formula; case; theory; remark; result
bare α-Al2O3(0001); ordered monolayer of the sulfonic acid C18H38O3S (R-SO3H → RSO3* + H*, R = octadecyl, H* on a surface anion); BEEF-vdW on rev-vdW-DF2 geometries; this kind of calculation missed its lab check; packing density with the lowest energy per molecule (out of 2.56, 3.41 and 5.11) 3.41 molecules/nm²
(0001) plane of low quartz (α-SiO2) with a silanol number of 9.7 OH/nm² (all geminal); ordered monolayer of the aminosilane C8H21NSi (O-H* + R-SiMe2(NMe2) → O-SiMe2R* + HNMe2, R = butyl); BEEF-vdW on rev-vdW-DF2 geometries; this kind of calculation missed its lab check; packing density with the lowest energy per molecule (out of 1.95, 2.44 and 3.25) 1.95 molecules/nm²
clean monoclinic HfO2(001); ordered monolayer of the phosphonic acid C8H19O3P (R-PO(OH)2 → RPO3H* + H*, R = octyl, H* on a surface anion); optB88-vdW on rev-vdW-DF2 geometries; "this kind of calculation missed its lab check; at one density or more, protons moved, so the layer isn't quite the equation's product; at one density or more, includes a rearrangement of the surface"; packing density with the lowest energy per molecule (out of 2.53 and 3.79) 2.53 molecules/nm²
pristine TiN(100); ordered monolayer of the phosphonic acid C10H6F17O3P (R-PO(OH)2 → RPO3* + H2, R = 1H,1H,2H,2H-perfluorodecyl); rev-vdW-DF2; this kind of calculation missed its lab check; packing density with the lowest energy per molecule (out of 2.8, 3.2 and 3.74) 2.80 molecules/nm²
Cu(100) (clean surface); ordered monolayer of the phosphonic acid C8H19O3P (R-PO(OH)2 → RPO3* + H2, R = octyl); rev-vdW-DF2; this kind of calculation missed its lab check; packing density with the lowest energy per molecule (out of 3.94, 4.51 and 5.26) 3.94 molecules/nm²
pristine Cu2O(111); ordered monolayer of the thiol C8H18S (R-SH → RS* + H*, R = octyl, H* on a surface anion); r2SCAN+rVV10 on rev-vdW-DF2 geometries; "this kind of calculation missed its lab check; a non-stoichiometric surface may be more stable; at one density or more, the molecules pull a cation off the surface, and may etch it; at one density or more, includes a rearrangement of the surface"; packing density with the lowest energy per molecule (out of 3.23 and 4.84) 3.23 molecules/nm²
bare Co(0001); ordered monolayer of the phosphonic acid C11H25O4P (R-PO(OH)2 → RPO3H* + ½ H2, R = 11-hydroxyundecyl); r2SCAN+rVV10 on rev-vdW-DF2 geometries; this kind of calculation missed its lab check; packing density with the lowest energy per molecule (out of 3.17, 3.81 and 4.76) 3.81 molecules/nm²
W(110) (clean surface); ordered monolayer of the amine C18H39N (R-NH2 → RNH2*, R = octadecyl); r2SCAN+rVV10 on rev-vdW-DF2 geometries; this kind of calculation missed its lab check; packing density with the lowest energy per molecule (out of 3.54, 4.04 and 4.72) 3.54 molecules/nm²